{"compound": "AlNaSe2 (010)", "space_group": "C2/c", "system": "13.2 Å thin film", "method": "PBEsol+D3(BJ)", "remark": "doubtful: it includes the strain energy of another functional's geometry", "surface energy σ [J m-2]": 0.3}
{"compound": "Zn3TiZr2 (101)", "space_group": "P4/mmm", "system": "9.2 Å thin film", "method": "LDA", "remark": "doubtful: it includes the strain energy of another functional's geometry", "surface energy σ [J m-2]": 2.2}
{"compound": "Ta5Mo2", "space_group": "I4/mmm", "system": "(001) surface, 11.4 Å film", "method": "r2SCAN", "surface energy σ [J m-2]": 3.1}
{"compound": "PtNaCsAs2 (100)", "space_group": "Cmcm", "system": "10.2 Å thin film", "method": "HSE06", "surface energy σ [J m-2]": 0.3}
{"compound": "Hg5S3Se2 (100)", "space_group": "C2", "system": "4.7 Å thin film", "method": "PBEsol", "surface energy σ [J m-2]": 0.3}
{"compound": "CuFeHf2 (110)", "space_group": "Fm-3m", "system": "8.9 Å thin film", "method": "r2SCAN", "surface energy σ [J m-2]": 2.0}
{"compound": "SnCs2BrI3 (100)", "space_group": "Immm", "system": "5.8 Å thin film", "method": "PET-OMat-S (machine-learned potential)", "surface energy σ [J m-2]": 0.1}
{"compound": "TlAuS2 (100)", "space_group": "P4/mbm", "system": "11.1 Å thin film", "method": "HSE06", "surface energy σ [J m-2]": 0.1}
{"compound": "Ir8V (110)", "space_group": "I4/mmm", "system": "11.4 Å thin film", "method": "r2SCAN+SOC", "remark": "doubtful: it includes the strain energy of another functional's geometry", "surface energy σ [J m-2]": 3.0}
{"compound": "SnZnAsSb (010)", "space_group": "Cc", "system": "4.3 Å thin film", "method": "PBEsol", "surface energy σ [J m-2]": 0.5}
{"compound": "GaZnSr (11-20)", "space_group": "P63/mmc", "system": "4.5 Å thin film", "method": "PBEsol", "surface energy σ [J m-2]": 0.9}
{"compound": "Ir5W4Mg (110)", "space_group": "P4/mmm", "system": "3.9 Å thin film", "method": "rev-vdW-DF2", "remark": "doubtful: it includes the strain energy of another functional's geometry", "surface energy σ [J m-2]": 3.3}